Simulation summary

orthorhombic LaBCO, +1.6% (001) biaxial strain, out-of-plane dimension fixed by DFT-PBEsol (remark: doubtful) → density of states within about 0.4 eV of the Fermi level 0.385 states/eV per atom